DFT results

| formula | case | functional | remark | bonded Ti–H distance [Å] | minimum bond distance r_min(Ti–Si) [Å] | longest Ti–Si bond length [Å] |
|---|---|---|---|---|---|---|
| clean C54-TiSi₂(001) | surface Ti atom (bonded to H and 8 Si; level with the adsorbate-free surface's top heavy atom) beside intact adsorbed SiH3(NiPr2), at a coverage of 0.64/nm² | r2SCAN+rVV10 | the thin slab distorts; the surface is metastable, as it has a lower form; a bond of the surface opens | 1.91 | 2.57 | 2.78 |